{"compound": "SiO2-covered Si(001) (model #3)", "system": "Si atom (bonded to 1 F at 1.59 Å, 2 O at 1.62 to 1.63 Å and 1 Si at 2.28 Å; bonded to the added F; 0.4 Å into the amorphous SiO2 from the interface) at a regular Si-Si bond with added 2 F (charge 0; 0.6 Å into the Si from the interface) in a stack", "method": "r2SCAN ΔSCF on HSE06 geometries", "remark": "atoms' shifts narrowly missed their lab check; one small model of the interface; atoms move off their sites; the frozen core made Si's shifts 12% too large in test molecules", "Si 2p BE shift vs. the same atom without the defect [eV]": 1.26}
{"compound": "nitrided SiO2 on Si0.75Ge0.25(110) strained to Si", "system": "Si atom (bonded to 4 O at 1.59 to 1.62 Å; 6.0 Å into the amorphous SiO2 from the interface) in a stack", "method": "r2SCAN ΔSCF on HSE06 geometries", "remark": "atoms' shifts narrowly missed their lab check; one small model of the interface; the frozen core made Si's shifts 12% too large in test molecules; includes this model's interface dipole", "Si 2p binding energy shift relative to the average inside the Si0.75Ge0.25 layer [eV]": 3.97}
{"compound": "4H-SiC/SiO2 heterostructure formed on the polar faces", "system": "Si atom (bonded to 3 O at 1.62 to 1.68 Å and 1 C at 1.85 Å; 2.6 Å from the defect's centre; 0.9 Å into the amorphous SiO2 from the interface at the C face (000-1) of 4H-SiC) at an O vacancy (charge -1; spin moment 1 μB; 1.7 Å into the amorphous SiO2 from the interface at the C face (000-1) of 4H-SiC) in a stack", "method": "r2SCAN ΔSCF on HSE06 geometries", "remark": "atoms' shifts narrowly missed their lab check; one small model of the interface; the mean of any spin-split line; the frozen core made Si's shifts 12% too large in test molecules", "Si 2p BE shift vs. the same atom without the defect [eV]": -0.73}
{"compound": "alpha-quartz SiO2", "space_group": "P3221", "system": "interstitial H next to interstitial H, charge 0, atom: Si with 4 O at 1.61 to 1.62 Å, 2.5 Å from the defect", "method": "HSE06 ΔSCF on r2SCAN geometries", "remark": "such values missed their lab check; the frozen core may make Si's shifts 10 to 20% too large", "ΔBE(Si 2p) vs. defect-free bulk [eV]": 0.07}